Calculated properties

fcc cobalt / r2SCAN / PDOS(E_F) of cobalt 3d orbitals per eV per atom of Co 0.53
C2CaNiO6 (R-3, rhombohedral) / r²SCAN+U / atomic volume 10.5 Å³/atom
C12H7CuF5N (P-1) / r²SCAN+rVV10 / electron effective mass 2.90 mₑ
magnesium telluride (I4/m, tetragonal) / r²SCAN+rVV10 (remark: elastically unstable) / stiffness matrix element C16 -4.0 GPa
C8H7BrO2Ru (P-1, triclinic) / r²SCAN+rVV10 / splitting of the top two valence bands 0.02 eV
C2MnSc (P6_3/mmc, hexagonal) / r2SCAN / bulk elastic modulus 175 GPa
LaO20Zr9 (P1, triclinic) / r2SCAN / stiffness matrix element C44 49.4 GPa / stiffness matrix element C55 98.4 GPa / stiffness matrix element C66 93.8 GPa / stiffness matrix element C14 15.4 GPa / stiffness matrix element C15 5.6 GPa / stiffness matrix element C16 15.2 GPa
plutonium(III) oxysulfide (P6_3/mmc, hexagonal) / r2SCAN / volume magnetization μ_0M 0.65 T / spin polarization at the Fermi level 41 %
Bi2CdHfO6 (R3, rhombohedral) / r2SCAN / mean Bi Bader volume 19.1 Å3 / mean Cd Bader volume 14.8 Å3 / mean Hf Bader volume 10.4 Å3 / mean O Bader volume 14.0 Å3
C5H5ClCuN3O2 (P21/c) / r²SCAN+rVV10 / electron effective mass along the b axis 2.1 mₑ / effective mass of electrons at an angle of 17° to [10−1] 8.4 mₑ / effective electron mass at 32° to the a* axis 25 mₑ
Ag2O5S2Sc2Sr3 (I4/mmm, tetragonal) / r2SCAN / EFG V_zz (S) 4.26 ×10²¹ V/m² / (V_xx − V_yy)/V_zz at the S site 0.00 / magnitude of C_Q(S) 7.15 MHz / highest ν_NQR(S) 3.58 MHz
Y4Rh9Ga5 (R-3m) / r2SCAN / absorption cross section per unit volume of a small sphere in water from 400 to 700 nm 19 μm²/μm³ / absorption cross section per unit volume of a small sphere in water from 700 to 1350 nm 4.1 μm²/μm³
Mg12Nd (I4/mmm, tetragonal) / r2SCAN / lightness (L*) 91 / a* (CIELAB colour) 1 / color parameter b* -2 / C* 2
Ba3Ge2In2 (Immm, orthorhombic) / r2SCAN / Ge 4s orbital occupancy per atom 1.5 / occupied Ge 4s band centre relative to E_F -7.94 eV / Ge 4p orbital occupancy per atom 3.7 / occupied Ge 4p band centre relative to E_F -1.66 eV
F5MoO2 (Immm, orthorhombic) / r²SCAN+rVV10 / mean Mo Bader volume 9.2 Å3 / mean O Bader volume 15.5 Å3 / mean F Bader volume 15.5 Å3
AgAu4Cu (C2/m, monoclinic) / r2SCAN / average interband ε₂ between 800 and 2500 nm 16
La2SnS5 (Pbam) / r²SCAN shifted to the HSE06 gap / index of refraction for a-polarized light (589 nm) 3.09 / n_b(589 nm) 3.02 / n (E ∥ c, λ = 589 nm) 3.01
AlScSe5Sr2 (Cmc2_1, orthorhombic) / r²SCAN+rVV10 / Sc 3d orbital occupancy per atom 1.6 / Al 3p orbital occupancy per atom 1.7 / Se 4p orbital occupancy per atom 5.0 / occupied Se 4p band center relative to the valence band maximum -1.89 eV
La5GeTe4 (I4/m) / r²SCAN+rVV10 / reflectivity at 450 nm 25 % / reflectivity at 550 nm 25 % / reflectivity at 633 nm 27 % / reflectivity at 650 nm 27 %
ScPdZn3 (Pm-3m) / r2SCAN / unscreened plasma energy of the conduction electrons 3.08 eV / lowest volume plasmon energy E_p 12.72 eV / plasmonic figure of merit −ε′/ε″ at 633 nm 0.91 / fraction of incident sunlight absorbed by an opaque specimen 35 % / VLT (10 nm film) 41 % / average interband ε₂ between 800 and 2500 nm 56
Ti5As3 (Pnma) / r2SCAN / bulk elastic modulus 144 GPa
Ba2Ni3 (P-3m1, trigonal) / r²SCAN+rVV10 / density of states at the Fermi level 0.75 per eV per atom
Cs2LiCu2Br6 (C2/m) / r²SCAN+U+rVV10 / Cs 5p orbital occupancy per atom 6.0 / occupied Cs 5p band center relative to the valence band maximum -7.14 eV / Cu 3d orbital occupancy per atom 9.7 / occupied Cu 3d band center relative to the valence band maximum -2.50 eV / Br 4p orbital occupancy per atom 5.6 / occupied Br 4p band center relative to the valence band maximum -1.93 eV
Fe2(NH3)10OCl4·8NH3 (P-1, triclinic) / r²SCAN+U+rVV10 / stiffness matrix element C24 -0.8 GPa / stiffness matrix element C25 0.4 GPa / stiffness matrix element C26 2.3 GPa / stiffness matrix element C34 0.1 GPa / stiffness matrix element C35 1.1 GPa / stiffness matrix element C36 1.0 GPa
chromium diantimonide (Pnnm, orthorhombic) / r2SCAN / Cr 3d orbital occupancy per atom 5.0 / occupied Cr 3d band centre relative to E_F -1.79 eV / Sb 5s orbital occupancy per atom 1.7 / occupied Sb 5s band centre relative to E_F -9.16 eV / Sb 5p orbital occupancy per atom 3.4 / occupied Sb 5p band centre relative to E_F -2.69 eV
Cs2La2HfS6 (C2/m) / r²SCAN+rVV10 / S 3p orbital occupancy per atom 4.8 / occupied S 3p band center relative to the valence band maximum -1.28 eV
BLaPdRh2 (P4/mmm, tetragonal) / r2SCAN / mean La Bader volume 18.5 Å3 / mean Rh Bader volume 17.9 Å3 / mean Pd Bader volume 17.3 Å3 / mean B Bader volume 7.3 Å3
Fe19GaN5 (P4/m, tetragonal) / r2SCAN / atomic volume 10.9 Å³/atom
Br2Cu3O6Se2 (C2/m, monoclinic) / HSE06 / calculated direct gap E_g^dir 2.83 eV
CuMnPtRh (Pmmm, orthorhombic) / r2SCAN / minimum manganese–rhodium bond distance d_min 2.63 angstrom / minimum platinum–copper bond distance d_min 2.63 angstrom
Sr2ErRuO6 (P21/c) / r2SCAN / average Sr Bader charge 1.62 e / average Er Bader charge 2.15 e / average Ru Bader charge 2.15 e / average O Bader charge -1.26 e
Ag4BaSb2 (P4_2/mnm, tetragonal) / r2SCAN / worst-axis ρ_0λ 52.4 ×10⁻¹⁶ Ω m²